Calculated properties

According to r2SCAN+rVV10, GeSbSe (space group No. 12) has an energy above hull of 66 meV/atom, a cohesive energy of 3.28 eV/atom, a density of 5.34 g/cm³ and a formation energy with spin-orbit coupling of -0.094 eV/atom.
According to r2SCAN, Ag6PtPd5 (space group No. 71) has a states at the Fermi level per eV per atom of its element (Pd 4d) of 0.39, a states at the Fermi level per eV per atom of its element (Pt 5d) of 0.52 and a states at the Fermi level per eV per atom of its element (Ag 4d) of 0.060.
According to r2SCAN, MgIr2Al3 (space group Cmmm) has a states at Fermi level with spin-orbit coupling of 0.24 per eV per atom and a cohesive energy with spin-orbit coupling of 4.91 eV/atom.
According to r2SCAN, Hf4C2Se (space group No. 166) has a states at Fermi level with spin-orbit coupling of 0.29 per eV per atom.
According to r2SCAN, Ni4Co11 (space group No. 136) has a nearest neighbours (Co–Co) of 2.24 Å and a nearest neighbours (Co–Ni) of 2.31 Å.
At the r2SCAN level, copper molybdate (space group No. 2) shows an elastic constant (C44) of 26.7 GPa, an elastic constant (C55) of 47.2 GPa, an elastic constant (C66) of 24.4 GPa, an elastic constant (C14) of 18.6 GPa, an elastic constant (C15) of -5.5 GPa and an elastic constant (C16) of 3.6 GPa.
At the r2SCAN+rVV10 shifted to the HSE06 gap level, Tm2SmNa3Se6 (space group No. 12) shows a refractive index at long wavelengths of 2.37, an electronic permittivity of 5.60, a refractive index at 589 nm of 2.52, a birefringence at long wavelengths of 0.134, a birefringence at 589 nm of 0.182 and a Abbe number of 11.
At the r2SCAN level, Ga5Sn4 (space group I4/mmm) shows a colour CIELAB (L*) of 95, a colour CIELAB (a*) of 0.00, a colour CIELAB (b*) of -1 and a colour CIELAB (C*) of 1.
According to r2SCAN, Ag3MnPd3O8 (space group C2/m) has a bulk modulus of 90 GPa.
At the r2SCAN+rVV10 level, Li3PmSm2Te6 (space group C2/m) shows an electron mass (along a) of 0.36 m_e, an electron mass (along b) of 0.36 m_e and an electron mass (normal to the ab plane) of 0.45 m_e.
According to r2SCAN, Ca2Pd3CuSi4 (space group P-4m2) has a bulk modulus of 110 GPa.
According to r2SCAN, Al2Ga4Sc3 (space group No. 12) has a states at the Fermi level per eV per atom of its element (Sc 3d) of 0.64, a states at the Fermi level per eV per atom of its element (Ga 4s) of 0.031, a states at the Fermi level per eV per atom of its element (Ga 4p) of 0.17 and a states at the Fermi level per eV per atom of its element (Al 3p) of 0.13.
At the r2SCAN level, Pd14FeNb (space group No. 123) shows a net moment of 0.30 μB per atom.
According to r2SCAN shifted to the HSE06 gap, Pb4IF7 (space group No. 63) has a refractive index at 589 nm (along a) of 2.09, a refractive index at 589 nm (along b) of 2.04 and a refractive index at 589 nm (along c) of 2.10.
According to r2SCAN, Mo2Y2Si2C (space group No. 12) has a reflectance (450 nm) of 48 %, a reflectance (550 nm) of 50 %, a reflectance (633 nm) of 50 % and a reflectance (650 nm) of 50 %.
At the r2SCAN+U level, Mn2Sr3O8 (space group No. 166) shows a bulk over shear modulus of 2.28, a longitudinal sound speed of 5.57 km/s, a transverse sound speed of 2.93 km/s, a mean sound speed of 3.28 km/s, a Debye temperature of 408 K and a minimum lattice thermal conductivity of 1.1 W/(m K).
At the HSE06 level, CsNa4Br5 (space group C2/m) shows a calculated band gap of 5.21 eV.
At the r2SCAN level, Rb3RhF7 (space group Cm) shows an effective density of valence states at 300 K of 6e+20 per cm³, a distance to the next valence band of its spin of 0.00 eV and a distance to the valence top of the other spin of 0.29 eV.
At the r2SCAN level, Ti3CrAl2 (space group Cmmm) shows a shear modulus of 67.1 GPa, a Young's modulus of 173 GPa, a Poisson ratio of 0.29, a density of 4.54 g/cm³, a hydrostatic bulk modulus of 139 GPa and a universal anisotropy index of 1.3.
At the r2SCAN level, PdAuSn6 (space group C2/m) shows a field gradient Vzz (Pd) of 1.83 ×10²¹ V/m², a field gradient's asymmetry (Pd) of 0.28, a quadrupole coupling size (Pd) of 29.3 MHz and a highest NQR line (Pd) of 8.66 MHz.
At the r2SCAN+U+rVV10 level, CrAgF6 (space group No. 2) shows a magnetisation of 0.12 T.
According to r2SCAN+rVV10, ZnBa2Sb (space group No. 38) has a shear modulus of 16.5 GPa, a Young's modulus of 41.5 GPa, a Poisson ratio of 0.26, a density of 5.20 g/cm³, a hydrostatic bulk modulus of 28.6 GPa and a universal anisotropy index of 0.57.
At the r2SCAN level, MnAg2SrS4 (space group No. 121) shows a quadrupole coupling size (S) of 13.7 MHz and a highest NQR line (S) of 7.87 MHz.
According to r2SCAN, RhTi2S4 (space group C2/m) has a net moment of 0.00 μB per atom.
At the r2SCAN+U+rVV10 level, TiIn2TlI6 (space group No. 1) shows a net moment of 0.10 μB per atom.
At the r2SCAN level, Bi2Ag9Sr (space group No. 166) shows an interband ε2 (0.5 eV) of 77, an interband ε2 (0.75 eV) of 48, an interband ε2 (1 eV) of 36, an interband ε2 (1.25 eV) of 37, an interband ε2 (1.5 eV) of 32 and an interband ε2 (2 eV) of 15.
According to r2SCAN, La3Pd8Zn3 (space group C2/m) has a plasma frequency of 3.44 eV, a rms Fermi velocity of 4.08 ×10⁵ m/s, a resistivity times mean free path of 18.6 ×10⁻¹⁶ Ω m², a lowest plasma frequency of 3.13 eV, a highest plasma frequency of 3.64 eV and a resistivity times mean free path along best axis of 16.4 ×10⁻¹⁶ Ω m².
At the r2SCAN level, CaGeSiO5 (space group No. 15) shows a mean electron mass of 0.49 electron masses.
At the r2SCAN level, ZnCuLa2As2O2 (space group No. 115) shows a calculated band gap of 0.00 eV.
At the r2SCAN+rVV10 shifted to the HSE06 gap level, Na2Ag2ThTe4 (space group C2/m) shows a refractive index at long wavelengths of 2.84, an electronic permittivity of 8.09, a refractive index at 589 nm of 3.49, a birefringence at long wavelengths of 0.073, a birefringence at 589 nm of 0.470 and an onset of direct absorption at 1 per μm of 1.80 eV.
At the r2SCAN+U level, manganese(III) phosphate (space group No. 15) shows a volume of 11.0 Å³ per atom.
At the r2SCAN+rVV10 level, IrTh2I2 (space group No. 12) shows a volume of 33.6 Å³ per atom.